PBEsol gives monoclinic AuInSn intermetallic in C2/m a B_0 of 64 GPa.
PBEsol predicts that W3Mo3Ni2 in P4mm has a B_0 of 279 GPa.
r2SCAN gives trigonal Tl2Se (dithallium selenide) in P-3m1 a B_0 of 17 GPa.
HSE06 predicts that triclinic zinc lead mercury sulfide (Zn3PbHg2S6) in P1 has a B_0 of 60 GPa.
MACE-MPA-0 (machine-learned potential) predicts that tetragonal WNi7 intermetallic in I4/mmm has a B_0 of 209 GPa.
MACE-MPA-0 (machine-learned potential) predicts that cubic aluminum sulfide (Al3S4) in Fd-3m has a B_0 of 79 GPa.
SOGGA gives tetragonal Ca2MgGeN in P4/mmm a B_0 of 67 GPa.
PET-OMat-S (machine-learned potential) gives monoclinic Ni3Zn2PtCu9 intermetallic in Cm a B_0 of 153 GPa.
PBEsol predicts that monoclinic calcium silver bismuth sulfide (Ca2AgBiS4) in P2/m has a B_0 of 67 GPa.
PET-OMAD-S (machine-learned potential) predicts that Sc4BAs2 in I4/mmm has a B_0 of 83 GPa.
PET-OMat-S (machine-learned potential) predicts that tetragonal Ir2CoCuAl2 intermetallic in P4mm has a B_0 of 203 GPa.
MACE-MPA-0 (machine-learned potential) predicts that monoclinic iron cobalt silicide (FeCo3Si2) in C2/m (remark: doubtful) has a B_0 of 215 GPa.
r2SCAN gives hexagonal manganese palladium phosphide (MnPdP) in P-62m (remark: not the ground state) a B_0 of 122 GPa.
PBEsol predicts that orthorhombic niobium vanadium oxide (NbVO4) in Pmn2_1 has a B_0 of 93 GPa.
PBEsol gives SiGeO4 in I-4 a B_0 of 27 GPa.
PBEsol predicts that rhombohedral BiOF (bismuthyl fluoride) in R-3m (on the lattice of HoOF) has a B_0 of 237 GPa.
r2SCAN gives CuGaClBr3 in P1 a B_0 of 10 GPa.
r2SCAN predicts that Cd2Hg3Te5 in I-4m2 has a B_0 of 40 GPa.
PBEsol gives monoclinic calcium indium iodide (CaIn2I4) in C2/m a B_0 of 12 GPa.
PET-OMat-S (machine-learned potential) predicts that Y3FeIn in Pm-3m has a B_0 of 50 GPa.
PET-OMat-S (machine-learned potential) gives trigonal CoAl4Cu3 intermetallic in P3m1 a B_0 of 115 GPa.
SevenNet-0 (machine-learned potential) predicts that hexagonal rubidium thallium scandium sulfide (RbTlSc2S4) in P-6m2 has a B_0 of 46 GPa.
LDA predicts that trigonal Mn6CN2 in P-31m (remark: doubtful: it relaxed to a cell whose proportions differ from the given one's by over 8%) has a B_0 of 360 GPa.
r2SCAN gives cubic HfFeRhTl intermetallic in F-43m a B_0 of 184 GPa.